Calculated properties

Task: estimate the r2SCAN result for Co6Pd2Sn3Sb (Pmm2, #25).
Answer: average DOS within approximately ±0.4 eV of the Fermi level 0.685 states/eV per atom, electron spin polarization in an energy window around EF -44.72 % and largest local spin magnetic moment μ_spin 1.583 μB